First-principles data

| compound | symmetry | system | theory | remark | E_vac − E_F [eV] |
|---|---|---|---|---|---|
| SrAgAl2Si | No. 44 | (100) slab, 6.3 Å thin film | DFT (r2SCAN) | - | 3.8 |
| Au3ZnSn3 | No. 148 | (0001) slab, 11.5 Å thin film | DFT (r2SCAN) | - | 4.6 |
| Ta2Nb2Ru | I4/mmm | (101) surface, 9.4 Å film | r2SCAN+SOC | - | 3.4 |
| YbZnPb | - | (10-10)-oriented film, thickness ≈ 8 Å, Li substituted for the outermost Zn | DFT (r2SCAN) | - | 3.7 |
| TiIrZn2 | No. 11 | (010) slab, 8.5 Å thin film | DFT (r2SCAN) | - | 4.6 |
| La9Ga4 | I4/m | (110) surface, 8.6 Å film | HSE12s | - | 3.0 |
| YVN2 | No. 194 | (11-20) slab, 4.6 Å thin film | DFT (PBEsol) | - | 2.8 |
| Ca6ZnAl | No. 139 | (100) slab, 7.9 Å thin film | r2SCAN+rVV10 | - | 3.0 |
| PtCu8 | No. 139 | (001) slab, 7.3 Å thin film | DFT (PBEsol) | - | 4.8 |
| BaLaTe2 | R-3m | (11-20) surface, 7.0 Å film | DFT (r2SCAN) | - | 2.5 |
| CaPd2In7 | No. 139 | (100) slab, 9.2 Å thin film | rev-vdW-DF2 | - | 4.2 |
| MoRh2 | Pnma | (100) surface, 9.4 Å film | DFT (PBEsol) | - | 4.8 |
| Ti5Te | No. 65 | (100) slab, 8.1 Å thin film | DFT (PBEsol) | - | 4.0 |
| NiSbTe | No. 198 | (001) slab, 12.5 Å thin film | HSEsol | - | 4.8 |
| Co2PdNi | No. 187 | (11-20) slab, 3.8 Å thin film | HISS | doubtful: the cells may be in different spin or electronic states, so their differences needn't come from the stated change | 4.4 |
| LaZn4 | No. 63 | (110) slab, 10.6 Å thin film | DFT (PBEsol) | - | 3.7 |